Simulation summary

aqueous Si(OH)3-CH=CH2, before any attack on the bond shown by the dash by ωB97M-V/SMD//B3LYP-D4 → Si–C(leaving group) Wiberg bond index 0.77, intrinsic atomic orbital (IAO) charge on the Si center 1.85 e, q_IAO(leaving C) -0.63 e, HOMO level -10.302 eV, LUMO energy (may be a diffuse state) 0.761 eV
intermediate in the aqueous oxidation of the Si-C bond of SiF3-CH3 (a cluster model of a low-k organosilicate) by H2SO5, 3 further explicit waters, etchant at 1 mol/L, its parts already together, multistep oxidation; at this point: adduct by ωB97M-V/SMD//B3LYP-D4 → Si–C(leaving group) Wiberg bond index 0.80, intrinsic atomic orbital (IAO) charge on the Si center 1.89 e, q_IAO(leaving C) -0.93 e, Wiberg index of the Si–O bond just formed 0.62
first transition state in the aqueous cleavage of the Si-C bond of Si(OH)3-CH(SiH3)2 (a cluster model of SiC or SiCO) by water, 3 further explicit waters, in pure water, associative path; at this point: Si-O forms and 2 H transfers by ωB97M-V/SMD//B3LYP-D4 → Si–C(leaving group) Wiberg bond index 0.68, intrinsic atomic orbital (IAO) charge on the Si center 1.78 e, q_IAO(leaving C) -1.29 e, Wiberg bond index of the forming Si–O bond 0.49
second transition state in the aqueous cleavage of the Si-C bond of Si(OSiH3)2(OH)-CH3 (a cluster model of a low-k organosilicate) by F⁻, 3 further explicit waters, etchant at 1 mol/L, associative path; at this point: Si-C breaks and H transfer by ωB97M-V/SMD//B3LYP-D4 → Si–C(leaving group) Wiberg bond index 0.21, intrinsic atomic orbital (IAO) charge on the Si center 1.92 e, q_IAO(leaving C) -1.00 e